formula  case  functional  remark  result
sapphire (aluminium oxide)  substitutional P impurity at the O site ($\mathrm{P_{O}}$), net spin moment: 1 μB for charge 0, 0 μB for charge -1  HSE06  such values missed their lab check  relaxation energy (charge 0, from the geometry of charge -1) 1.17 eV; Huang Rhys factor (charge 0, from the geometry of charge -1) 15; effective phonon energy (charge 0, along the 0/-1 configuration coordinate) 65 meV; relaxation energy (charge -1, from the geometry of charge 0) 1.19 eV; Huang Rhys factor (charge -1, from the geometry of charge 0) 16; effective phonon energy (charge -1, along the 0/-1 configuration coordinate) 67 meV
the gas-phase dissociative electron attachment e⁻ + Ru(MeCp)H → Ru(MeCp) + H⁻  -  B2GP-PLYP-D3(BJ)//ωB97X-D3(BJ)  not checked against measurements  thermochemical threshold energy at 0 K 2.70 eV
[FeCl$_2$(H$_2$O)$_4$]⁰(aq)  oct., mult. = 5  ωB97M-V/SMD//B3LYP-D4 with no outer waters  -  lowest Wiberg bond order from Fe to Cl 0.26; highest Wiberg bond order from Fe to Cl 0.31; Wiberg bond order from Fe to water 0.13
dissociative electron ionisation of an isolated HfF(OH)$_2$ molecule giving neutral Hf(OH)$_2$, F⁺ and 2 outgoing electrons  -  r2SCAN-D4//ωB97X-D3(BJ)  not checked against measurements  thermochemical threshold energy at 0 K 24.71 eV
amorphous InGaZnO4  O atom (neighbours Ga at 1.85 Å (which has 4 O), Ga at 1.86 Å (4 O), In at 2.13 Å (4 O); 2.95 Å from the defect) at an O vacancy (charge 0; the missing O was bonded to 3 In and 1 Ga; nearest metals In at 1.5 Å, In at 2.1 Å, Ga at 2.5 Å, In at 2.8 Å and Ga at 3.5 Å), 1 eV broadening, energy scale calibrated to ZnO's measured peak  r2SCAN with a full core hole  not checked against measurements; a learned potential made the glass  peak cross-section of the O K-edge absorption (1st of 4 peaks) 1.11 Mb; peak cross-section of the O K-edge absorption (2nd of 4 peaks) 0.99 Mb; peak cross-section of the O K-edge absorption (3rd of 4 peaks) 0.55 Mb; peak cross-section of the O K-edge absorption (4th of 4 peaks) 0.40 Mb
clean (0001) surface of ruthenium  reaction HfCl4 → HfCl3* + Cl* at a full inhibitor layer of isopropanol (bound by iPrOH → C3H7O* + ½ H2; 3.8 per nm²), 10 Pa gas pressure, 1.57 nm² cell  transition-state theory on r2SCAN+rVV10  not checked against measurements; from a constrained structure, not a true saddle; the inhibitors move aside, over an unknown barrier; the top may be a constrained point on the way into the layer; with estimated vibrations  log10 of the net rate per site in s⁻¹, ignoring competing reactions (150 °C) 1.4; log10 of the net rate per site in s⁻¹, ignoring competing reactions (250 °C) 1.2; log10 of the net rate per site in s⁻¹, ignoring competing reactions (350 °C) 1.1
BaTiO$_3$ (perovskite, 8 f.u. cell, 7 Ca in place of Ba)  single SQS realization in space group Pm, no external stress, a ≤ b ≤ c in the pseudocubic frame  LDA  the same calculation in r2SCAN+rVV10 missed its lab check; the cell is polar, so this may be a frozen ferroelectric's response  soft-mode frequency along a 58 cm-1; soft-mode frequency along b 61 cm-1; soft-mode frequency along c 61 cm-1; soft-mode share of the ionic permittivity along a 0.65; soft-mode share of the ionic permittivity along b 0.22; soft-mode share of the ionic permittivity along c 0.18
freestanding (010)-oriented monoclinic ZrO$_2$ (P21/c) thin film with a thickness of 6 cation layers  each face losing 1 O per 27 Å² and gaining 2 Cl for every O lost  one-shot HSE06 on r2SCAN+rVV10 orbitals and geometries  not checked against measurements; the k-mesh can miss a band edge  ionisation energy (mean of both faces) 8.57 eV; electron affinity (mean of both faces) 4.03 eV; theoretical band gap (counting any surface states) 4.54 eV
free-standing rutile (P42/mnm) TiO$_2$(001) slab with 3 cation layers  adsorbate-free, no symmetry breaking allowed  HSE06 on r2SCAN+rVV10 geometries  not checked against measurements; these methods wrongly put other TiO2 phases below rutile; keeps its phase only while its symmetry is held  energy relative to the bulk rutile (P42/mnm) phase 1885.5 meV per cation
hydroxylated m-HfO$_2$($\bar{1}$11) with terminal and bridging OH coverages of 2.3 and 2.3 nm⁻²  Cl atom (in ClOS; bonded to S, and to Hf of the surface) of reacted SOCl2 (split into ClOS (on Hf and O) and Cl (on Hf)), coverage 0.76 × 10¹⁴ cm⁻²  r2SCAN ΔSCF on r2SCAN+rVV10 geometries  its lab check passed, but had no case like this; other products may be lower  core-level Cl 2p3/2 binding energy (from the vacuum level of the adsorbate-free surface, calibrated to one measured line) 204.22 eV
non-crystalline SiO$_2$ with 4.1 surface OH groups per square nanometer  reaction C5H13O2Si* + H2O → C5H14O3Si + H* at a full inhibitor layer of trimethoxy(propyl)silane (bound by Si(nPr)(OMe)3 + H* → SiC5H13O2* + CH4O; 2.8 per nm²), 1.45 nm² supercell  r2SCAN+rVV10  one patch of a glass that a learned potential made; the slab has a lower form  Si-O distance at the transition state (a bond that the reaction forms) 1.77 Å; H-O distance at the transition state (a bond that the reaction forms) 1.35 Å; O-H distance at the transition state (a bond that the reaction breaks) 1.08 Å; Si-O distance at the transition state (a bond that the reaction breaks) 2.15 Å; lower bound on the transition state's imaginary frequency 445 cm-1; zero-point correction to the transition-state energy (relative to the separated reactants) 0.02 eV
CHCCHCHCHC(ads) → CHCCH(ads) + CHCHC(ads) on Rh(211)  -  rev-vdW-DF2  -  C-C distance in the transition state (breaking bond) 1.95 Å; magnitude of the transition state's imaginary frequency (rigid slab) 530 cm-1; net Bader charge on the adsorbate in the transition state -0.88 e; zero-point correction to the forward barrier -0.10 eV